Calculated properties

| Crystal | Space group | System | Method | Remark | Result |
|---|---|---|---|---|---|
| Hf2GeSb | R3m | neutral N interstitial, 28-atom cell, from the pure elements | HSE06 | doubtful: it includes the strain energy of another functional's geometry | defect formation enthalpy ΔH_f 0.05 eV |
| HfBi2SrS6 | R3, no. 146 | - | PBEsol | - | formation energy -1.07 eV atom⁻¹ |
| Ag3Cu | P-6m2 | (11-20) surface, 4.2 Å film | PBEsol | - | E_surf 1.23 J/m2 |
| Sc2SrO4 | Fd-3m, no. 227 | Cd_Sc defect, 1 out of 8 | r2SCAN | - | computed maximum bandgap in the neighbourhood of the Fermi energy 3.708 eV |